Computed values

We ran optB88-vdW on epsilon1-Cu3Ge [Pmmn] (-1% uniaxial strain along [100]) and found that its density of states within about 0.2 eV of the Fermi level is 0.269 states/eV per atom.
When CoLaGe [P4/nmm, no. 129] ((001) plane strained biaxially by -2.25%) is calculated with r2SCAN (remark: doubtful: it relaxed to a cell whose proportions differ from the given one's by over 8%), the density of states within about 0.2 eV of the Fermi level is 0.814 states/eV per atom, the spin polarisation near the Fermi level is -21.48 %, the largest spin moment on one atom is 1.058 μB, the energy relative to the unstrained cell is 5.169 meV/atom and the mean in-plane stress, positive in tension is -0.771 GPa.